DFT results

Task: estimate the HSE06 result for TaCu (P2₁/m, #11).
Answer: near-Fermi-level density of states (DOS, window half-width ≈ 0.2 eV) 0.532 states/eV per atom and avg. Fermi velocity vF 4.346 10⁵ m/s

Q: What does RS-DDH+SOC give for RhTeBr (R3m)?
A: The computed minimum direct energy gap is 1.739 eV.

Q: What does GGA-PBEsol give for Fe3Pd2Pt4Ni3 (P2/m)?
A: The magnetic moment per atom is 1.2 Bohr magnetons per atom.

Task: estimate the MS0 result for C₆H₁₀Cl₄N₄Pt (P1̄, #2).
Answer: computed minimum direct energy gap 2.793 eV

Task: estimate the LDA+SOC result for Mg₂ZrTiO₆ (R3, #146).
Answer: computed E_gap 3.6 eV

Task: estimate the LDA result for ZrPdGe4 (P2/m) (remark: doubtful: it includes the strain energy of another functional's geometry).
Answer: formation energy from the elements -0.2 eV per atom

Q: What does MACE-MPA-0 (machine-learned potential) give for Fe₅Co₂Pt (R3m, #160)?
A: The mean atomic volume is 12 Å3/atom.

Q: What does GGA-PBEsol give for Lu₃In₅ (Cmmm, #65)?
A: The min. optical phonon freq. at Γ (imag. as negative) is 35.75 cm^-1.